Formula, Symmetry, System, Method, Computed bandgap [eV]
Cs2PtF4Br2, I4/mmm, -, HSE06, 3.01
Ru3Ni2Al5, P2/m, -, r2SCAN, 0.00
La2ZnCrO6, R-3, "(11-20) face, film thickness 5.5 Å", HSE06, 3.11
ordered W0.4Mo0.6SSe, Cm, -, r2SCAN+D3(BJ), 1.02